Within ωB97M-V without VV10//ωB97X-D3(BJ), gaseous CoI(CO)2 (name: dicarbonyliodocobalt) (remark: not checked against measurements) is found to have an α_iso (static, electronic) of 14.4 Å^3. Within scalar-relativistic CCSD(T), the Sc + Cr system (two neutral atoms in free space) (lowest state found, referenced to the free atoms) (remark: not checked against measurements; less sure, as one determinant describes the pair poorly) is found to have a two-body interaction energy at 1.5 Å separation of 4.169 eV and a two-body interaction energy at 1.6 Å separation of 2.156 eV.